Computed values

Q: What does HSE give for K2CdSiTe4 [I-42m] (I-42m order with 33% unlike pairs)?
A: The calculated band-gap energy is 0.76 eV.

Task: estimate the r²SCAN result for ZnHfO3 [R-3].
Answer: calculated band-gap energy 4.64 eV

Q: What does vdW-DF give for Zr8Co2N [C2/m] (+2.4% uniaxial strain along [010])?
A: The calculated band-gap energy is 0.00 eV.

Task: estimate the r²SCAN result for RbMnVF6 [P312] (remark: doubtful: the run may have ended in a false, metastable or unconverged electronic or spin state).
Answer: calculated band-gap energy 0.00 eV

Q: What does rev-vdW-DF2 give for Sn2As2Te5 [P3m1] (P3m1 order with 21% unlike pairs)?
A: The calculated band-gap energy is 0.00 eV.

In experiments on unstrained WSe2 (2H), the band gap is 1.2 eV (bulk).
Q: What does DD-RSH-CAM give for WSe2 [P-6m2] (+3.6% shear strain between [11-20] and [1-100])?
A: The calculated band-gap energy is 1.61 eV.

Task: estimate the GGA-PBEsol result for ZnMoF6 [R-3].
Answer: calculated band-gap energy 0.00 eV

Task: estimate the DD-r2SCANH result for β-SrGeP2O8 (+2.4% biaxial strain in the (001) plane).
Answer: calculated band-gap energy 8.10 eV

Task: estimate the GFN1-xTB (tight binding) result for Ag2ZnCl4 [Aem2].
Answer: calculated band-gap energy 2.88 eV

Task: estimate the GGA-PBEsol result for Cs3Rb3Bi2 [P3m1] (-0.8% biaxial strain in the (0001) plane).
Answer: calculated band-gap energy 0.00 eV

Task: estimate the r²SCAN result for ZnAl4As4S [R3m].
Answer: calculated band-gap energy 1.82 eV

Task: estimate the HSE result for YCoIn [C2/m] (remark: doubtful: it relaxed to a cell whose proportions differ from the given one's by over 8%).
Answer: calculated band-gap energy 0.00 eV